DFT-PBEsol run on NbIr (space group P4/mmm), Bi substituting for Ir, 1 in 16 finished: near-Fermi-level density of states (DOS, window half-width ≈ 0.4 eV) = 0.734 states/eV per atom
BEEF-vdW run on Al2Cu (space group P21/m), (010) surface, 9.7 Å film (remark: doubtful) finished: near-Fermi-level density of states (DOS, window half-width ≈ 0.2 eV) = 0.299 states/eV per atom
DFT-HSE06 run on (010)-oriented PtBa₆S₅ surface (space group C2/m, monoclinic), 6.7 Å film finished: E_vac − E_VBM = 4.02 eV
EAM (force field) run on Ti5Co6Ni (space group Immm) (remark: doubtful: it relaxed to a cell whose proportions differ from the given one's by over 8%; without LO-TO splitting) finished: highest-frequency Γ mode without LO–TO splitting = 314 cm^-1